First-principles data

tetragonal BaPt<sub>2</sub>As<sub>2</sub> (space group I4/mmm), germanium-on-arsenic substitution, on 1 of 10 sublattice sites; r2SCAN; a-axis lattice constant 4.705 Å; unit-cell edge length c 9.860 Å; mean dopant-site bond length (CN = 4) 2.514 Å; relative change in volume per atom -0.091 %